DFT results

With transition-state theory on rev-vdW-DF2//r2SCAN+rVV10, we obtain for the reaction [C4H9O3P]H* + Hf(MeCp)2Me(OMe) → [C4H9O3P]Hf(MeCp)2(OMe)* + CH4 (Hf(MeCp)2Me(OMe) = methoxo(methyl)bis(methylcyclopentadienyl)hafnium) at a full inhibitor layer of butylphosphonic acid (bound by BuPO3H2 + OH* → PC4H10O3* + H2O; 3.4 per nm²) on non-crystalline SiO2 with 4.1 surface OH groups per square nanometer (1.45 nm² supercell, gas pressure 10 Pa) (remark: not checked against measurements; a spectator ligand has slipped on or left its metal; one patch of a glass that a learned potential made; the separated products may be too high; the slab has a lower form; with estimated vibrations) a −kB d ln k_des/d(1/T) of the gaseous product at 250 °C of 0.81 eV and a log10 of the first-order rate constant for desorption of the gaseous product in s⁻¹ at 250 °C of 6.8.